Simulation summary

DFT-HSE06 run on α-P4S3 (Pnma) (remark: it relaxed far from the starting structure) finished: calculated smallest direct gap = 3.79 eV
HSE06, corrected for spin-orbit coupling run on hexagonal ZnBa3Sb2O9 (P6_3/mmc, No. 194) finished: calculated smallest direct gap = 4.22 eV
DD-r2SCANH with spin-orbit coupling run on fluorite-type SrF2, using the r²SCAN-relaxed structure finished: calculated smallest direct gap = 12.42 eV
vdW-DF3-opt2 run on rock-salt BaSe (Fm-3m) finished: calculated smallest direct gap = 2.07 eV; vs expt.: smallest direct gap = 3.66 eV (NaCl structure, 2 K, at X)